Crystal  Case  Method  Remark  Result
interstitial fluorine in an amorphous HfO₂–amorphous SiO₂ dielectric stack between TiN(001) electrodes, O-rich by 1.7 atoms per nm²  11.1 Å from the electrode's outer plane at interface 1 (with the amorphous HfO2) and 1.1 Å from the boundary between the oxides, in the amorphous HfO2, 8.6×10¹³ per cm²  HSE06 hybrid DFT  one site in one model; the charge is unsure  q at E_F of the electrode -1 e
oxygen vacancy defect in an amorphous Ta₂O₅ capacitor with top and bottom TiN(001) electrodes and 5.2 more oxygen atoms per nm²  site in the amorphous Ta₂O₅ film with 2 Ta bonds, 6.8 Å from the electrode's outermost plane at interface 2, 8.6×10¹³ cm⁻²  r2SCAN meta-GGA  one site in one model  q at E_F of the electrode 2 e; electrons donated by the defect to the electrode (Bader) 0.58; shortest cross-vacancy Ta-Ta distance 3.78 Å
an O vacancy in a stack of monoclinic HfO2(010) between Mo(110) electrodes  9.1 Å from the electrode's outer plane at interface 2, in the monoclinic HfO2, at a site bonded to 4 Hf, 9.4×10¹³ per cm²  LAK  one site in one model  q at E_F of the electrode 0.00 e; electrons donated by the defect to the electrode (Bader) 0.01
oxygen vacancy defect in an amorphous SiO₂ capacitor with top and bottom TiN(001) electrodes and 1.7 more oxygen atoms per nm²  site in the amorphous SiO₂ film with 2 Si bonds, 6.2 Å from the electrode's outermost plane at interface 2, 8.6×10¹³ cm⁻²  HSE06 hybrid DFT  one site in one model  q at E_F of the electrode 0.00 e; electrons donated by the defect to the electrode (Bader) -0.01; shortest cross-vacancy Si-Si distance 2.46 Å